Calculated properties

When AgGaBr4 (space group C2, #5) is calculated with HSE06, the calculated band gap is 4.19 eV.
We ran r2SCAN on Ti2ZnGa (space group P4/mmm) and found that its calculated band gap is 0.00 eV.